rock salt CaTe by DFT (PBEsol) => mean lattice thermal conductivity at 300 K 10.11 W/(m K), mean lattice thermal conductivity at 300 K with a single isotope of each element 10.51 W/(m K)
PbSb2O6 (P-31m), -1% biaxial strain in the (0001) plane by PET-MAD-S 1.6 (machine-learned potential) => mean lattice thermal conductivity at 300 K 5.272 W/(m K), lattice thermal conductivity across the c axis at 300 K 6.689 W/(m K), lattice thermal conductivity along the c axis at 300 K 2.436 W/(m K), mean lattice thermal conductivity at 300 K with a single isotope of each element 5.300 W/(m K)
InAlN2 (R3m) by PET-OMAD-S (machine-learned potential) => mean lattice thermal conductivity at 300 K 52.48 W/(m K), lattice thermal conductivity across the c axis at 300 K 67.70 W/(m K), mean lattice thermal conductivity at 300 K with a single isotope of each element 52.76 W/(m K)
wurtzite ZnS (P6$_{3}$mc), +2% (0001) biaxial strain by PET-OMat-S (machine-learned potential) => mean lattice thermal conductivity at 300 K 22.91 W/(m K), lattice thermal conductivity across the c axis at 300 K 22.39 W/(m K), lattice thermal conductivity along the c axis at 300 K 23.95 W/(m K), mean lattice thermal conductivity at 300 K with a single isotope of each element 24.09 W/(m K); vs experimental value: unstrained ZnS (F-43m): thermal conductivity = 27 W/(m K) (m-ZnS grade); unstrained ZnS (wurtzite, P63mc): thermal conductivity = 27 W/(m K) (in the basal plane); unstrained ZnS (zincblende, F-43m): thermal conductivity = 0.264 W/(cm K) (273 K)